- (101) surface of α-cristobalite SiO2 with 4.9 Q³ silanols/nm², band of the antisymmetric C-H stretch of CH3 bonded to N (the higher in wavenumber of 2 such; one mode per cell) at the reacting site after the step O-HfCl3* + MeNH2 → O-HfCl2(NHMe)* + HCl (earlier: HfCl4 binds at O-H and loses Cl as HCl), cell area 1.6 nm²: PBEsol (remark: not checked against measurements; another conformer than in r2SCAN+rVV10; the product may have lower forms; rough, from few k-points) infrared band strength per cell, summed over the two in-plane axes 0.8 km/mol